Simulation summary

r²SCAN molecular dynamics run on a-InGaZnO4 with OH (reconstructed), OH → Br at 3.4 nm⁻², recoil ejection of Zn from the surface, kick along the outward normal to the Zn atom, which has 3 Zn-O and 1 Zn-Br bonds to the surface and lies 1.80 Å below the highest atom, 1.16 nm² cell at 0 K, one trajectory after a recoil of 13.34 eV (remark: a learned potential made the glass) finished: upward displacement of the Zn atom at 8.54 fs = 0.53 Å, upward displacement of the Zn atom at 17.52 fs = 1.06 Å, upward displacement of the Zn atom at 26.52 fs = 1.54 Å, upward displacement of the Zn atom at 37.02 fs = 2.06 Å, upward displacement of the Zn atom at 47.52 fs = 2.54 Å, upward displacement of the Zn atom at 59.52 fs = 3.05 Å